{"compound": "Ti6AlSb2", "space_group": "P-62m", "method": "r²SCAN", "E_f [eV per atom]": -0.48}
{"compound": "GaPt2Hf2Sb", "space_group": "I-42d", "method": "GGA-PBEsol", "E_f [eV per atom]": -0.96}
{"compound": "InNbTi", "space_group": "I4mm", "method": "GGA-PBEsol", "E_f [eV per atom]": -0.06}
{"compound": "ordered Sc0.5In0.5N", "space_group": "I4_1/amd", "method": "LAK", "remark": "doubtful: it includes the strain energy of another functional's geometry", "E_f [eV per atom]": -0.99}
{"compound": "Nb2VFe3Ir3Ni3", "space_group": "P-1", "method": "r²SCAN", "remark": "doubtful", "E_f [eV per atom]": -0.32}
{"compound": "Pt3ZrB", "space_group": "Pm-3m", "method": "optB88-vdW", "E_f [eV per atom]": -0.44}
{"compound": "ordered Cd0.6Hg0.4S0.8Te0.2", "space_group": "Imm2", "method": "r2SCAN+D4", "E_f [eV per atom]": -0.56}
{"compound": "Ga2Fe", "space_group": "Fddd", "method": "SOGGA", "E_f [eV per atom]": -0.22}
{"compound": "Al2Hg", "space_group": "Fm-3m", "method": "GGA-PBEsol", "E_f [eV per atom]": 0.09}
{"compound": "Y3ZnAl3Si2", "space_group": "P-62m", "method": "LDA", "E_f [eV per atom]": -0.67}
{"compound": "WTlOI2Br2", "space_group": "C2/m", "method": "r2SCAN+rVV10", "E_f [eV per atom]": -1.08}
{"compound": "ZnPbCs2F6", "space_group": "Fm-3m", "method": "r²SCAN", "E_f [eV per atom]": -2.76}
{"compound": "MoW2C3", "space_group": "Cm", "method": "PET-OMat-S (machine-learned potential)", "E_f [eV per atom]": -0.19}
{"compound": "ordered In0.2Ga0.4Al0.4P0.6Sb0.4", "space_group": "Cm", "method": "LDA", "remark": "doubtful: it includes the strain energy of another functional's geometry", "E_f [eV per atom]": -0.27}
{"compound": "ordered Ti0.5Hf0.5Ir", "space_group": "P4/mmm", "method": "HSE06", "remark": "doubtful: it includes the strain energy of another functional's geometry", "E_f [eV per atom]": -1.06}
{"compound": "CSi5", "space_group": "Cmc21", "method": "r²SCAN", "E_f [eV per atom]": 0.29}
{"compound": "Cu2CsCl2I", "space_group": "P2_1/m", "method": "r2SCAN+SOC", "E_f [eV per atom]": -1.09}
{"compound": "InIrNbLi", "space_group": "F-43m", "method": "PET-MAD-S 1.6+D3(BJ) (machine-learned potential)", "E_f [eV per atom]": -0.45}
{"compound": "ZnCd2SeTe2", "space_group": "Cm", "method": "PET-MAD-S 1.6 (machine-learned potential)", "E_f [eV per atom]": -0.65}
{"compound": "Ti3Ge5As", "space_group": "C2", "method": "HSE06", "E_f [eV per atom]": -0.47}
{"compound": "YHfCu4", "space_group": "P4/mmm", "method": "rev-vdW-DF2", "E_f [eV per atom]": -0.17}
{"compound": "VIn3O4", "space_group": "Imm2", "method": "HSE06", "E_f [eV per atom]": -1.49}
{"compound": "Cd3GeN", "space_group": "Pm-3m", "method": "LDA", "E_f [eV per atom]": 0.48}
{"compound": "Cd3TeS2", "space_group": "C2", "method": "r²SCAN", "E_f [eV per atom]": -0.61}
{"compound": "CuNiYMg", "space_group": "F-43m", "method": "MACE-MPA-0 (machine-learned potential)", "E_f [eV per atom]": -0.23}
{"compound": "ordered SrS0.8Te0.2", "space_group": "I4/m", "method": "GGA-PBEsol", "E_f [eV per atom]": -2.08}
{"compound": "NiMoSi2", "space_group": "Cm", "method": "HSE06", "remark": "doubtful: it includes the strain energy of another functional's geometry", "E_f [eV per atom]": -0.29}
{"compound": "PbAuNi2", "space_group": "P4/mmm", "method": "RPA@r2SCAN", "E_f [eV per atom]": 0.12}
{"compound": "Rb3KSe2", "space_group": "P-4m2", "method": "WC", "E_f [eV per atom]": -1.07}
{"compound": "PtCo3Fe2", "space_group": "P4mm", "method": "r2SCAN+rVV10", "E_f [eV per atom]": -0.12}
{"compound": "Tl3Sr2BaS3Cl3", "space_group": "Cm", "method": "PET-OMat-S (machine-learned potential)", "remark": "doubtful: it includes the strain energy of another functional's geometry", "E_f [eV per atom]": -1.66}
{"compound": "ordered ZrSe1.75S0.25", "space_group": "Cm", "method": "r2SCAN+rVV10", "E_f [eV per atom]": -1.61}